Computed values

Mg2HfSnO6 (R3), neutral Sn vacancy, 40-atom cell | DFT-r2SCAN | avg. 1NN radial relaxation around the defect (+ outward, − inward): 0.220 angstrom | largest displacement of a host atom: 0.290 angstrom
Sc5Pt4Ga (P4/mmm), neutral Pt-on-Sc antisite (next to 8 Pt and 6 Sc), 40-atom cell | DFT-r2SCAN (remark: doubtful: the result may have an error that comes from the set-up or the analysis) | avg. 1NN radial relaxation around the defect (+ outward, − inward): -0.016 angstrom
SnGe12Si (R3m), neutral Ge vacancy (site 9 of 12), 42-atom cell | DFT-r2SCAN | avg. 1NN radial relaxation around the defect (+ outward, − inward): -0.314 angstrom | largest displacement of a host atom: 0.356 angstrom
rhombohedral SrLaPSe (#160), neutral missing P atom, 28-atom simulation cell | DFT-PBEsol | avg. 1NN radial relaxation around the defect (+ outward, − inward): 0.113 angstrom | largest displacement of a host atom: 0.148 angstrom
tetragonal Sr14CaMg (#123), neutral missing Sr atom (site 5 of 5), 32-atom simulation cell | DFT-r2SCAN | avg. 1NN radial relaxation around the defect (+ outward, − inward): -0.063 angstrom | largest displacement of a host atom: 0.644 angstrom
orthorhombic Ta5WMo6 (#71), neutral missing Mo atom (next to 7 Ta and 1 W), 24-atom simulation cell | DFT-r2SCAN | avg. 1NN radial relaxation around the defect (+ outward, − inward): -0.039 angstrom | largest displacement of a host atom: 0.059 angstrom
trigonal Cs2MoF6 (#164), neutral missing Cs atom, 27-atom simulation cell | DFT-r2SCAN | avg. 1NN radial relaxation around the defect (+ outward, − inward): 0.049 angstrom | largest displacement of a host atom: 0.138 angstrom
Ti2CrRh (P4/mmm), neutral Ti-on-Rh antisite, 32-atom cell | DFT-r2SCAN (remark: doubtful: the result may have an error that comes from the set-up or the analysis) | avg. 1NN radial relaxation around the defect (+ outward, − inward): 0.011 angstrom
orthorhombic HfW2TiO8 (#44), neutral missing O atom (site 1 of 4), 36-atom simulation cell | DFT-r2SCAN | avg. 1NN radial relaxation around the defect (+ outward, − inward): 0.000 angstrom | largest displacement of a host atom: 0.103 angstrom
monoclinic Pd2AuAgSn4 (#10), neutral missing Sn atom (next to 2 Ag, 1 Au and 3 Pd), 32-atom simulation cell | DFT-r2SCAN | avg. 1NN radial relaxation around the defect (+ outward, − inward): -0.021 angstrom | largest displacement of a host atom: 0.152 angstrom
monoclinic TaMo4Si3 (#15), neutral missing Ta atom, 32-atom simulation cell | DFT-r2SCAN | avg. 1NN radial relaxation around the defect (+ outward, − inward): -0.201 angstrom | largest displacement of a host atom: 0.278 angstrom
orthorhombic InGa5AlP7 (#44), neutral missing Ga atom (site 3 of 5), 28-atom simulation cell | DFT-PBEsol | avg. 1NN radial relaxation around the defect (+ outward, − inward): -0.180 angstrom | largest displacement of a host atom: 0.299 angstrom
hexagonal Mg14ZnGa (#187), neutral missing Mg atom (next to 10 Mg and 2 Zn), 48-atom simulation cell | DFT-r2SCAN | avg. 1NN radial relaxation around the defect (+ outward, − inward): -0.047 angstrom | largest displacement of a host atom: 0.165 angstrom
orthorhombic Au3Cu13 (#38), neutral missing Au atom (next to 1 Au and 11 Cu), 32-atom simulation cell | DFT-r2SCAN | avg. 1NN radial relaxation around the defect (+ outward, − inward): -0.073 angstrom | largest displacement of a host atom: 0.140 angstrom
monoclinic InGa2Al2P5 (#8), neutral missing Ga atom (site 1 of 2), 30-atom simulation cell | DFT-r2SCAN | avg. 1NN radial relaxation around the defect (+ outward, − inward): -0.065 angstrom | largest displacement of a host atom: 0.092 angstrom
tetragonal ScZr2InN (#123), neutral Sc on the Zr site, 30-atom simulation cell | DFT-r2SCAN | avg. 1NN radial relaxation around the defect (+ outward, − inward): -0.062 angstrom | largest displacement of a host atom: 0.071 angstrom